DFT results

Formula & Space group & Case & Functional & Result \\
\hline
RuTi2C2N & P-3m1, trigonal & - & r2SCAN & mean density of states in a window of roughly ±0.2 eV centred on EF 0.661 states/eV per atom \\
ZrCu2Zn & Fm-3m & - & PBEsol & mean density of states in a window of roughly ±0.2 eV centred on EF 0.326 states/eV per atom; Fermi velocity averaged over the Fermi surface 5.563 10⁵ m/s; Hill-averaged shear modulus GH 46.25 GPa; Hill-averaged Young's modulus 124.8 GPa; elastic tensor component C11 176.1 GPa; elastic tensor component C12 119.8 GPa \\
Ta2MoN3 & P-6m2, hexagonal & - & r2SCAN & mean density of states in a window of roughly ±0.2 eV centred on EF 0.375 states/eV per atom \\
NbIr3 & Pm-3m, cubic & cell parameters taken from HfIr3 & optB88-vdW & mean density of states in a window of roughly ±0.2 eV centred on EF 0.438 states/eV per atom; Fermi velocity averaged over the Fermi surface 5.799 10⁵ m/s \\